{"formula": "monoclinic hafnium dioxide", "case": "interstitial H complexed with interstitial N, total spin moment of 0 μB in the +2 charge state and 1 μB in the +1 charge state, with a metastable structure in the +1 charge state", "xc": "DD-r2SCAN", "remark": "one charge is never the lowest (negative U); such values missed their lab check", "vertical excitation energy from the defect level to the CBM, initial charge state +1 [eV]": 2.26}